First-principles data

CdMg2S2Se (R3m)
functional: DFT (PBEsol)
static relative permittivity: 8

Cs2LiSb (F-43m, #216)
functional: DFT (PBEsol)
remark: doubtful
static relative permittivity: 19

zinc blende SiC, +2.25% [110]/[001] shear strain
functional: r2SCAN+D4
static relative permittivity: 10
lab value: unstrained SiC (3C, F-43m): static permittivity = 9.7 (298 K)

Na2InGaTe4 (I-4)
functional: DFT (PBEsol)
static relative permittivity: 10